| Formula | Symmetry | System | Method | Remark | Result |
|---|---|---|---|---|---|
| orthorhombic MgZnSnO4 | Imma | (001) in-plane biaxial strain of +3% | rigid-ion Morse (force field) | - | cell volume per atom 12 Å3/atom |
| cubic V6OsGe | Pm-3 | uniaxial [110] strain of +1.5% | DFT (PBE) | - | cell volume per atom 14 Å3/atom |
| monoclinic HfTi2C3 | C2/m | - | SevenNet-l3i5 (machine-learned potential) | - | lowest zone-center optical phonon frequency (negative if imaginary) 134.9 cm^-1 |
| tetragonal YGaAl2N4 | P-42m | uniaxial [001] strain of +1% | DFT (PBEsol) | - | average Poisson strain -0.392 % |
| Co-åkermanite (Ca2CoSi2O7) | - | FM | DFT-LDA | - | net magnetic moment μ 0.3 μ_B/atom |
| SbSeS | C2/m | - | r2SCAN meta-GGA | doubtful: it includes the strain energy of another functional's geometry | formation energy per atom -0.2 eV per atom |
| orthorhombic YSc2InN4 | Cccm | - | HSE06 hybrid DFT | doubtful: it includes the strain energy of another functional's geometry | ΔE vs. I-4m2 order -8.828 meV atom⁻¹ |
| ScNi6C2Te2 | Pm | -1.2% biaxial strain in the (100) plane | MACE-MPA-0 (machine-learned potential) | - | cell volume per atom 14 Å3/atom |
| tetragonal Hf2Zr2NbN5 | I4/mmm | under 2.5 GPa | DFT (PBE) | - | average DOS within approximately ±0.2 eV of the Fermi level 0.308 states/eV per atom |
| tetragonal Ga4SbAs2P | P-42m | (001) in-plane biaxial strain of +2% | GFN1-xTB (tight binding) | - | cell volume per atom 25 Å3/atom |
| W2TiVO8 | Immm | +2.4% biaxial strain in the (001) plane | DFT (PBE) | not the ground state; doubtful | net magnetic moment μ 0.2 μ_B/atom |
| trigonal PtCoAl | P3m1 | - | PET-OMat-S (machine-learned potential) | - | elastic modulus C44 64.69 GPa; isotropic Poisson ratio (VRH) 0.319; aggregate compressional wave velocity V_P 4.719 km s⁻¹; transverse sound velocity v_t of the polycrystalline aggregate 2.431 km s⁻¹; Debye temperature from elastic constants 339.6 K |
| hexagonal TiSiC2 | P63mc | constrained to the HfSiC2 lattice | GW (G0W0@PBEsol) | - | calculated smallest valence-to-conduction band gap at the same k-point 1.769 eV |
| monoclinic YSc5GaN7 | Cm | (001) in-plane biaxial strain of +1.6% | DFT (PBEsol) | - | first-shell Ga bond distance (max.) 2.242 angstrom; strain perpendicular to the (001) plane -1.106 % |
| trigonal Al5InN6 | P31m | (0001) in-plane biaxial strain of -1.5% | PBEsol+D3(BJ) | - | calculated smallest valence-to-conduction band gap at the same k-point 3.162 eV |
| monoclinic Sc6InN7 | C2/m | - | SevenNet-0 (machine-learned potential) | - | formation energy per atom -1.7 eV per atom |
| RuNiGe2 | P21 | - | DFT (PBE) | - | density of states at the Fermi energy 0.150 states/eV per atom |
| Li2CdZnP2 | R3m | - | DFT (PBE) | - | effective mass of electrons 0.10 m_0 |
| cubic ZrOSe | P213 | - | DFT (PBEsol) | - | lowest zone-center optical phonon frequency (negative if imaginary) 131.5 cm^-1 |
| MgSn3O4 | - | two-dimensional (2D) nanosheet | PBEsol+U | doubtful | directional harmonic mean hole mass ⟨1/m_h*⟩⁻¹ 6.926 m_0 |
| trigonal IrRhCo8 | P3m1 | (0001) in-plane biaxial strain of -0.75% | MACE-MPA-0 (machine-learned potential) | - | strain energy E_s 2.079 meV atom⁻¹; half-trace of the in-plane stress tensor (compression negative) -3.811 GPa |
| Ca3SiGe5 | R3 | -2.4% biaxial strain in the (0001) plane | DFT (PBE) | - | calculated energy band gap 0.0 eV |
| orthorhombic LiC | Immm | (001) in-plane biaxial strain of +1.2% | DFT (PBEsol) | - | strain energy E_s 1.078 meV atom⁻¹; half-trace of the in-plane stress tensor (compression negative) 1.474 GPa |
| PbO (lead(II) oxide) | - | two-dimensional (2D) nanosheet | r2SCAN meta-GGA | without LO-TO splitting | maximum zone-center phonon frequency (no LO-TO splitting) 518 cm^-1 |